Simulation summary

Sr2Rh3CuAs4 (space group P-4m2) by r²SCAN → volume-normalised absorption cross-section of a small spherical particle in water over 400–700 nm 31 μm²/μm³, volume-normalised absorption cross-section of a small spherical particle in water over 700–1350 nm 6.7 μm²/μm³
Ba5Al2S8 (space group Cmce) by r2SCAN+rVV10 shifted to the HSE06 gap → long-wavelength refractive index 2.18, ε_inf 4.76, real part of the complex refractive index at 589 nm 2.26, long-wavelength refractive-index anisotropy 0.016, birefringence Δn at 589 nm 0.018, Vd 21
RuCuZn2 (space group P4/mmm) by r²SCAN → shear modulus of elasticity 78.1 GPa, elastic modulus (E) 204 GPa, Poisson's ratio (μ) 0.30, D_calc 9.51 g/cm3, incompressibility K 174 GPa, universal anisotropy factor AU 1.3
Rb2CrU2Se6 (space group C2/m) by r2SCAN+rVV10 → energy above hull (E_hull) 48 meV/atom, cohesive energy Ec 4.45 eV atom⁻¹, D_calc 5.65 g/cm3, spin-orbit-corrected formation energy per atom -1.388 eV atom⁻¹
PaRuZn2 (space group P21/m) by r²SCAN → number of electrons in occupied 3d states per Zn atom 9.9, EF-referenced center of mass of the occupied Zn 3d partial DOS -7.35 eV
KYCdCl6 (space group P-31c) by HSE → theoretical VBM–CBM gap 5.78 eV
ScZrZnIn (space group Pmmm) by r²SCAN → number of electrons in occupied 3d states per Sc atom 1.9, EF-referenced center of mass of the occupied Sc 3d partial DOS -1.59 eV, number of electrons in occupied 4d states per Zr atom 3.4, EF-referenced center of mass of the occupied Zr 4d partial DOS -1.63 eV, number of electrons in occupied 3d states per Zn atom 9.9, EF-referenced center of mass of the occupied Zn 3d partial DOS -7.16 eV
FeCu2Al3 (space group P4/mmm) by r²SCAN → net magnetic moment μ 0.00 μ_B/atom
La2VPt3Ge4 (space group P-4m2) by r²SCAN → ρλ along the worst axis 175 ×10⁻¹⁶ Ω m²
BaRhIn3Sn (space group Pmma) by r²SCAN → imaginary part of the dielectric constant due to interband transitions at 3 eV 13, imaginary part of the dielectric constant due to interband transitions at 5 eV 6.9
PdRh2Te4 (space group C2/m) by r²SCAN (remark: metallic, and in good metals electrons carry most of the heat) → Pugh's ductility index (B/G) 2.60, speed of longitudinal sound waves 3.77 km/s, vt 1.90 km/s, average sound speed v_avg 2.13 km/s, Debye temperature (ΘD) 223 K, amorphous limit of the lattice thermal conductivity 0.52 W/(m·K)
AgGa3Sn (space group P21/m) by r²SCAN → spectral extent of optical hyperbolicity 0.00 eV, mean imaginary part of the interband dielectric function from 800 to 2500 nm 70
Ru5Si3 (space group Pbam) by r²SCAN → Re(ε) at 633 nm 2.9, imaginary dielectric function ε2(633 nm) 26
TaPt6Al (space group P4/mmm) by r²SCAN → N(EF) 0.16 per eV per atom
CsRbSb2O4 (space group C2) by r²SCAN → V/N 22.8 Å³ per atom
Zr8C4ON3 (space group R-3m) by r²SCAN → average net Bader charge per Zr atom 1.99 e, average net Bader charge per C atom -2.17 e, average net Bader charge per O atom -1.50 e, average net Bader charge per N atom -1.92 e